* Pd3Se2 (R32), (11-20) slab, a half-occupied layer of Pd termination above 2 Se: DFT-r2SCAN work function φ 4.65 eV
* TaNi4Pd (F-43m), (111) slab, 3 Ni termination above Ta: DFT-r2SCAN work function φ 4.92 eV
* CoPdSb2 (P-3m1), (10-11) slab, Co termination above Sb: DFT-r2SCAN work function φ 3.94 eV
* CrSn3Se6 (R3), (01-12) slab, Se termination above Se and Sn: r2SCAN+rVV10 work function φ 5.03 eV